Simulation summary

rearranged form of α-cristobalite SiO2(101) with NH2, after replacing 0.6 NH2 per nm² by Cl, reaction NH2(surface) + HCl(g) → Cl(surface) + NH3(g), 1.63 nm² cell | r2SCAN+rVV10 (remark: not checked against measurements; the surface is metastable, as it has a lower form) | average ΔE of reaction over the coverage range from zero to the present coverage -0.27 eV
initially bare wurtzite ZnO(10-10), after replacing 4.5 O per nm² by 2 F each, reaction O(surface) + 2 HF(g) → 2 F(surface) + H2O(g), 1.34 nm² cell | rev-vdW-DF2//r2SCAN+rVV10 (remark: not checked against measurements) | average ΔE of reaction over the coverage range from zero to the present coverage -1.34 eV | mean ΔE_rxn from 3.0 nm⁻² up to this coverage -1.10 eV
I-adsorbed Cu(111) (θ = 1.5 I/nm², initially adsorbate-free surface), reaction 1/2 I2(g) → I(surface), 0.66 nm² surface cell | r2SCAN+rVV10 (remark: this method missed its lab check) | average ΔE of reaction over the coverage range from zero to the present coverage -2.05 eV
HCl-treated amorphous HfO₂ with 0.8 HCl/nm² adsorbed on a surface that started with 6.7 OH/nm², reaction HCl(g) → HCl(surface, split or whole), 1.20 nm² surface cell | RPBE//r2SCAN+rVV10 (remark: not checked against measurements; a rebuilt layer, which a real surface needn't reach; one patch of a glass that a learned potential made) | average ΔE of reaction over the coverage range from zero to the present coverage -0.54 eV
O-adsorbed Al(111) (θ = 21.8 O/nm², initially adsorbate-free surface), reaction 1/2 O2(g) → O(surface), 0.83 nm² surface cell | rev-vdW-DF2//r2SCAN+rVV10 (remark: r2SCAN+rVV10 missed its lab check; a rebuilt layer, which a real surface needn't reach) | average ΔE of reaction over the coverage range from zero to the present coverage -4.94 eV | mean ΔE_rxn from 14.5 nm⁻² up to this coverage -5.11 eV
HCl/β-Si₃N₄(10-10) (6.8 molecules nm⁻² adsorbed on the clean surface), reaction HCl(g) → HCl(surface, split or whole), 1.32 nm² surface cell | rev-vdW-DF2//r2SCAN+rVV10 (remark: not checked against measurements; a rebuilt layer, which a real surface needn't reach) | average ΔE of reaction over the coverage range from zero to the present coverage -2.60 eV | mean ΔE_rxn from 4.5 nm⁻² up to this coverage -0.59 eV
HCl/InP(110) (4.1 molecules nm⁻² adsorbed on the clean surface), reaction HCl(g) → HCl(surface, split or whole), 1.47 nm² surface cell | r2SCAN+rVV10 (remark: this method missed its lab check on metals) | average ΔE of reaction over the coverage range from zero to the present coverage -1.72 eV | mean ΔE_rxn from 2.0 nm⁻² up to this coverage -1.79 eV
S-adsorbed Ir(111) (θ = 15.7 S/nm², initially adsorbate-free surface), reaction 1/2 S2(g) → S(surface), 0.76 nm² surface cell | rev-vdW-DF2//r2SCAN+rVV10 (remark: r2SCAN+rVV10 missed its lab check; a rebuilt layer, which a real surface needn't reach) | average ΔE of reaction over the coverage range from zero to the present coverage -1.48 eV | mean ΔE_rxn from 11.8 nm⁻² up to this coverage -0.59 eV
clean NiAl(110) surface after uptake of 13.0 O atoms/nm², reaction H2O(g) → O(surface) + H2(g), 0.92 nm² surface cell | RPBE//r2SCAN+rVV10 (remark: r2SCAN+rVV10 missed its lab check; a rebuilt layer, which a real surface needn't reach; r2SCAN+rVV10's magnetism here may be an artefact) | average ΔE of reaction over the coverage range from zero to the present coverage -1.04 eV
Br-adsorbed Mo(110) (θ = 1.2 Br/nm², initially adsorbate-free surface), reaction Br(g) → Br(surface), 0.84 nm² surface cell | r2SCAN+rVV10 (remark: this method missed its lab check) | average ΔE of reaction over the coverage range from zero to the present coverage -4.25 eV
HBr adsorbed on clean Si(100)-p(2×2) with tilted dimers, 1.7 molecules nm⁻², reaction HBr(g) → HBr(surface, split or whole), 1.18 nm² surface cell | r2SCAN+rVV10 (remark: this method missed its lab check on metals) | average ΔE of reaction over the coverage range from zero to the present coverage -3.03 eV | mean ΔE_rxn from 0.8 nm⁻² up to this coverage -3.06 eV
H-adsorbed Ru(0001) (θ = 4.0 H/nm², initially adsorbate-free surface), reaction 1/2 H2(g) → H(surface), 0.76 nm² surface cell | rev-vdW-DF2//r2SCAN+rVV10 (remark: r2SCAN+rVV10 missed its lab check) | average ΔE of reaction over the coverage range from zero to the present coverage -0.61 eV | mean ΔE_rxn from 1.3 nm⁻² up to this coverage -0.62 eV
initially bare Si0.5Ge0.5(100), with buckled dimers (p(2×2)), after adsorbing 8.2 F per nm², reaction 1/2 F2(g) → F(surface), 1.23 nm² cell | r2SCAN+rVV10 (remark: this method missed its lab check on metals; a rebuilt layer, which a real surface needn't reach; one random arrangement of the alloy) | average ΔE of reaction over the coverage range from zero to the present coverage -4.54 eV | mean ΔE_rxn from 6.5 nm⁻² up to this coverage -4.68 eV
Cl-adsorbed Ag(111) (θ = 3.5 Cl/nm², initially adsorbate-free surface), reaction HCl(g) → Cl(surface) + 1/2 H2(g), 0.86 nm² surface cell | rev-vdW-DF2//r2SCAN+rVV10 (remark: r2SCAN+rVV10 missed its lab check) | average ΔE of reaction over the coverage range from zero to the present coverage -0.81 eV
rearranged form of fluorinated rutile TiO2(110), with terminal F and bridging F, after replacing 5.2 O per nm² by 2 F each, reaction O(surface) + F2(g) → 2 F(surface) + 1/2 O2(g), 1.15 nm² surface cell | HSE06//r2SCAN+rVV10 (remark: not checked against measurements; a rebuilt layer, which a real surface needn't reach; sensitive to the slab's thickness) | average ΔE of reaction over the coverage range from zero to the present coverage -4.06 eV
Cl-adsorbed Ni(111) (θ = 6.4 Cl/nm², initially adsorbate-free surface), reaction HCl(g) → Cl(surface) + 1/2 H2(g), 0.62 nm² surface cell | rev-vdW-DF2//r2SCAN+rVV10 (remark: r2SCAN+rVV10 missed its lab check; its electronic state is in doubt) | average ΔE of reaction over the coverage range from zero to the present coverage -1.32 eV
hydroxylated β-Ga2O3(010), with 5.8 terminal OH and 5.8 bridging OH per nm², after replacing 11.6 OH per nm² by Cl, reaction OH(surface) + HCl(g) → Cl(surface) + H2O(g), 1.37 nm² cell | rev-vdW-DF2//r2SCAN+rVV10 (remark: not checked against measurements; a rebuilt layer, which a real surface needn't reach) | average ΔE of reaction over the coverage range from zero to the present coverage -0.03 eV | mean ΔE_rxn from 8.7 nm⁻² up to this coverage 0.30 eV
initially clean bixbyite In₂O₃(111) after adsorption of 1.7 HCl/nm², reaction HCl(g) → HCl(surface, split or whole), 1.78 nm² surface cell | RPA@PBEsol//r2SCAN+rVV10 (remark: not checked against measurements) | average ΔE of reaction over the coverage range from zero to the present coverage -2.35 eV
HF/AlN(10-10) (6.5 molecules nm⁻² adsorbed on the clean surface), reaction HF(g) → HF(surface, split or whole), 0.93 nm² surface cell | r2SCAN+rVV10 (remark: not checked against measurements) | average ΔE of reaction over the coverage range from zero to the present coverage -3.69 eV | mean ΔE_rxn from 4.3 nm⁻² up to this coverage -3.44 eV
Cl-adsorbed Pd(110) (θ = 1.2 Cl/nm², initially adsorbate-free surface), reaction Cl(g) → Cl(surface), 0.86 nm² surface cell | rev-vdW-DF2//r2SCAN+rVV10 (remark: r2SCAN+rVV10 missed its lab check; its electronic state is in doubt; r2SCAN+rVV10's magnetism here may be an artefact) | average ΔE of reaction over the coverage range from zero to the present coverage -3.38 eV
hydroxylated rutile SnO2(110), with 4.7 terminal OH and 4.7 bridging OH per nm², after replacing 9.3 OH per nm² by Cl, reaction OH(surface) + 1/2 Cl2(g) → Cl(surface) + 1/2 O2(g) + 1/2 H2(g), 1.29 nm² surface cell | HSE06//r2SCAN+rVV10 (remark: not checked against measurements; sensitive to the slab's thickness) | average ΔE of reaction over the coverage range from zero to the present coverage 1.68 eV
α-Al₂O₃ (0001), hydroxylated to 15.3 bridging OH per nm², with 4.4 HF adsorbed per nm², reaction HF(g) → HF(surface, split or whole), 1.37 nm² surface cell | RPBE//r2SCAN+rVV10 (remark: not checked against measurements; a rebuilt layer, which a real surface needn't reach) | average ΔE of reaction over the coverage range from zero to the present coverage -1.07 eV | mean ΔE_rxn from 2.9 nm⁻² up to this coverage -1.05 eV
surface of amorphous InGaZnO₄, initially clean, on which O atoms at an areal density of 7.7 nm⁻² have each been replaced with 2 F, reaction O(surface) + 2 HF(g) → 2 F(surface) + H2O(g), 1.16 nm² surface cell | HSE06//r2SCAN+rVV10 (remark: not checked against measurements; a rebuilt layer, which a real surface needn't reach; one patch of a glass that a learned potential made) | average ΔE of reaction over the coverage range from zero to the present coverage -1.51 eV | mean ΔE_rxn from 6.0 nm⁻² up to this coverage -1.26 eV
H-adsorbed Pt(111) (θ = 7.5 H/nm², initially adsorbate-free surface), reaction H(g) → H(surface), 0.80 nm² surface cell | r2SCAN+rVV10 (remark: this method missed its lab check; r2SCAN+rVV10's magnetism here may be an artefact) | average ΔE of reaction over the coverage range from zero to the present coverage -2.88 eV